{"formula": "monoclinic In4SnO8 (indium tin oxide)", "sg": "C2/m", "xc": "GGA-PBEsol", "theoretical VBM–CBM gap [eV]": 1.15}
{"formula": "CaMgScAg3", "sg": "I4/mmm", "xc": "r²SCAN+D3(BJ)-ATM", "E_f [eV per atom]": -0.24}
{"formula": "tetragonal Pt2Ge (platinum germanide)", "sg": "I4/mmm", "xc": "GGA-PBEsol", "elastic constant C13 [GPa]": 172.5, "elastic constant C33 [GPa]": 221.1, "elastic constant C44 [GPa]": 57.25, "ν_VRH": 0.376, "polycrystalline longitudinal elastic wave velocity vl [km s⁻¹]": 4.213, "transverse sound velocity vt of the polycrystalline aggregate [km s⁻¹]": 1.875}
{"formula": "trigonal Pb5SnS6 (lead tin sulfide)", "sg": "P-3m1", "xc": "r²SCAN", "remark": "without LO-TO splitting", "ω_max(Γ) [cm-1]": 237}
{"formula": "orthorhombic Mg3Hf2TiZr3Pd3", "sg": "Cmm2", "xc": "WC", "N(E) within ~0.4 eV of EF [states/eV per atom]": 0.643}
{"formula": "tetragonal intermetallic Mg5PdZn", "sg": "P4/mmm", "xc": "HSE", "N(E) within ~0.2 eV of EF [states/eV per atom]": 0.311}
{"formula": "rhombohedral BeHg6Te7 (beryllium mercury telluride)", "sg": "R3m", "xc": "HISS", "mean atomic volume [Å³/atom]": 32.8}
{"formula": "orthorhombic ordered Mg0.5Zn0.5S", "sg": "Pmc21", "xc": "HSE", "remark": "doubtful: it includes the strain energy of another functional's geometry", "E_f [eV per atom]": -1.24}
{"formula": "tetragonal intermetallic ScTi2Ga4", "sg": "I4/mmm", "xc": "r²SCAN", "ρ(300 K) [μΩ·cm]": 33.2}
{"formula": "stannite Ag2CdGeSe4", "xc": "GGA-PBEsol", "E_f [eV per atom]": -0.26}
{"formula": "FeAuF6", "sg": "R-3", "xc": "vdW-DF-C09", "CBM effective mass [mₑ]": 1.31}
{"formula": "4H hexagonal Ag", "xc": "r²SCAN", "N(E) within ~0.2 eV of EF [states/eV per atom]": 0.266, "average Fermi velocity [10⁵ m/s]": 14.21}
{"formula": "rhombohedral Tl6WO12 (thallium tungsten oxide)", "sg": "R-3", "xc": "HSE", "theoretical lowest direct bandgap [eV]": 1.372}
{"formula": "Sr2H4SeS3", "sg": "Cm", "case": "-3% uniaxial strain along [001]", "xc": "PET-OMat-S+D3(BJ) (machine-learned potential)", "remark": "without LO-TO splitting", "ω_max(Γ) [cm-1]": 2615}
{"formula": "rhombohedral intermetallic La3FeBi", "sg": "R3m", "xc": "AM05", "minimum optical phonon frequency ω_min at the Γ point (imaginary modes negative) [cm-1]": 54.26}
{"formula": "orthorhombic intermetallic VCrPt4", "sg": "Pmmm", "xc": "r²SCAN", "remark": "doubtful", "mean atomic volume [Å³/atom]": 14.6}
{"formula": "HfZrO4", "sg": "P21/c", "xc": "r²SCAN", "minimum optical phonon frequency ω_min at the Γ point (imaginary modes negative) [cm-1]": 93.42, "direction-averaged lattice contribution to the thermal conductivity at 300 K [W/(m·K)]": 15.32, "average lattice thermal conductivity of the isotopically pure crystal at 300 K [W/(m·K)]": 15.45}
{"formula": "AlBN2", "sg": "P-4m2", "xc": "LDA", "E_f [eV per atom]": -1.38}
{"formula": "cubic intermetallic Pt3Rh", "sg": "Pm-3m", "case": "pressurized to 4 GPa", "xc": "HSE", "mean atomic volume [Å³/atom]": 14.5}
{"formula": "orthorhombic Mo2ZrN (molybdenum zirconium nitride)", "sg": "Cmmm", "case": "in the Hf2ZrN lattice", "xc": "rev-vdW-DF2", "N(E) within ~0.2 eV of EF [states/eV per atom]": 1.017, "average Fermi velocity [10⁵ m/s]": 2.824}
{"formula": "rhombohedral intermetallic BaRhZn2", "sg": "R3m", "case": "in the BaRhCu2 lattice", "xc": "SCAN", "N(E) within ~0.2 eV of EF [states/eV per atom]": 0.449, "average Fermi velocity [10⁵ m/s]": 4.434}
{"formula": "triclinic PdAlTe4 (palladium aluminum telluride)", "sg": "P-1", "xc": "HSE", "remark": "doubtful: this method may have relaxed the cell to another structure than the given one", "mean atomic volume [Å³/atom]": 25.9}
{"formula": "1T-HfSe2", "sg": "P-3m1", "case": "-1% uniaxial strain along [0001]", "xc": "r²SCAN+D3(BJ)", "average Poisson strain [%]": 0.058}
{"formula": "monoclinic ScAsSe3", "sg": "P21/m", "xc": "HSE", "theoretical VBM–CBM gap [eV]": 1.30}